Simulation summary

otherwise H-covered Si(001)-2×1, reaction SiH2* → Si* + H2(g) (elimination from an adsorbed fragment; the group's H leaves with one of its own H atoms) bridging neighbouring atoms of two dimers in one row (Si and Si), 2.36 nm² cell by r2SCAN+rVV10 => ZPE correction to E_a -0.11 eV, ΔE_ZPE of the reaction, with the products at infinite separation -0.15 eV
tetragonal α-cristobalite SiO2(101) slab covered by 2.4 OSi(CH3)3 and 2.4 OH per nm², etch step (*O)Si(CH3)3 + HCl(g) → (*O)SiCl(CH3)2 + CH4(g) (HCl replacing CH3), 1.63 nm² surface cell by r2SCAN+rVV10 => zero-point correction to the activation barrier from the adsorbed state 0.03 eV, zero-point energy correction to the transition-state energy, relative to the separated reactants 0.08 eV, ZPE correction to the adsorption energy before reaction 0.05 eV, ZPE correction to the reaction energy (separated reactants → separated products) 0.08 eV